r2SCAN meta-GGA predicts that Ti₈Al₂C₃N₃ (P3̄m1, no. 164) has an unscreened intraband plasma energy of 2.23 eV, a minimum principal-axis bare plasma energy ħω_p,min of 1.75 eV, a lowest bulk plasmon energy of 13.12 eV, a −Re(ε)/Im(ε) at a wavelength of 633 nm of 0.10, an opaque-surface solar absorptance α_sol of 44 % and a daylight transmittance of a 10 nm film of 23 %. r2SCAN meta-GGA predicts that Mg3Rh2Ga4 (C2/m) has an unscreened intraband plasma energy of 5.87 eV, a minimum principal-axis bare plasma energy ħω_p,min of 4.55 eV, a lowest bulk plasmon energy of 14.82 eV, a −Re(ε)/Im(ε) at a wavelength of 633 nm of 0.24, an opaque-surface solar absorptance α_sol of 39 % and a daylight transmittance of a 10 nm film of 33 %. r2SCAN meta-GGA predicts that Sr₂Rh (Fm3̄m, no. 225) has an unscreened intraband plasma energy of 3.24 eV, a lowest bulk plasmon energy of 0.74 eV, an interband absorption edge of 0.94 eV, a photon-energy span of the clear window above the plasmon of 0.20 eV, a −Re(ε)/Im(ε) at a wavelength of 633 nm of 0.29 and an opaque-surface solar absorptance α_sol of 50 %. r2SCAN meta-GGA gives MnCoPdGa (F4̄3m, no. 216) an unscreened intraband plasma energy of 5.92 eV, a lowest bulk plasmon energy of 14.56 eV, an opaque-surface solar absorptance α_sol of 45 %, a daylight transmittance of a 10 nm film of 23 % and a mean interband ε″ (800–2500 nm) of 5.9. r2SCAN meta-GGA gives La₃Pt₄Cu₂ (C2/m, no. 12) an unscreened intraband plasma energy of 3.27 eV, a minimum principal-axis bare plasma energy ħω_p,min of 2.42 eV, a lowest bulk plasmon energy of 11.27 eV, an opaque-surface solar absorptance α_sol of 48 %, a daylight transmittance of a 10 nm film of 22 % and a width of the hyperbolic frequency range of 0.00 eV. r2SCAN meta-GGA predicts that RhAg₂Ga₈ (C2/m, no. 12) has an unscreened intraband plasma energy of 5.16 eV, a minimum principal-axis bare plasma energy ħω_p,min of 4.08 eV, a lowest bulk plasmon energy of 14.10 eV, a −Re(ε)/Im(ε) at a wavelength of 633 nm of 0.25, an opaque-surface solar absorptance α_sol of 31 % and a daylight transmittance of a 10 nm film of 11 %. r2SCAN meta-GGA predicts that V₇Au (Pm3̄, no. 200) has an unscreened intraband plasma energy of 3.95 eV, a lowest bulk plasmon energy of 11.64 eV, a −Re(ε)/Im(ε) at a wavelength of 633 nm of 0.36, an opaque-surface solar absorptance α_sol of 34 %, a daylight transmittance of a 10 nm film of 17 % and a mean interband ε″ (800–2500 nm) of 59. r2SCAN meta-GGA gives Pt₆ZnBi (P4/mmm, no. 123) an unscreened intraband plasma energy of 2.87 eV, a minimum principal-axis bare plasma energy ħω_p,min of 2.78 eV, a lowest bulk plasmon energy of 20.53 eV, an opaque-surface solar absorptance α_sol of 38 %, a daylight transmittance of a 10 nm film of 11 % and a width of the hyperbolic frequency range of 0.00 eV. r2SCAN+rVV10 gives Rh2AsTe (P4mm) an unscreened intraband plasma energy of 3.61 eV, a minimum principal-axis bare plasma energy ħω_p,min of 1.36 eV, a lowest bulk plasmon energy of 19.64 eV, an opaque-surface solar absorptance α_sol of 53 %, a daylight transmittance of a 10 nm film of 19 % and a width of the hyperbolic frequency range of 0.08 eV. r2SCAN meta-GGA gives HfPd₅In₂ (I4/mmm, no. 139) an unscreened intraband plasma energy of 3.94 eV, a minimum principal-axis bare plasma energy ħω_p,min of 3.52 eV, a lowest bulk plasmon energy of 10.73 eV, an opaque-surface solar absorptance α_sol of 45 %, a daylight transmittance of a 10 nm film of 14 % and a width of the hyperbolic frequency range of 0.00 eV. r2SCAN+rVV10 gives La₈As₃NSe₄ (R3̄m, no. 166) an unscreened intraband plasma energy of 3.12 eV, a minimum principal-axis bare plasma energy ħω_p,min of 2.96 eV, a lowest bulk plasmon energy of 1.53 eV, a photon-energy span of the clear window above the plasmon of 0.00 eV, an opaque-surface solar absorptance α_sol of 62 % and a daylight transmittance of a 10 nm film of 70 %. r2SCAN meta-GGA gives SrPdAu₄In (I4̄m2, no. 119) an unscreened intraband plasma energy of 4.20 eV, a minimum principal-axis bare plasma energy ħω_p,min of 3.61 eV, a −Re(ε)/Im(ε) at a wavelength of 633 nm of 0.53, an opaque-surface solar absorptance α_sol of 37 %, a daylight transmittance of a 10 nm film of 28 % and a width of the hyperbolic frequency range of 0.00 eV.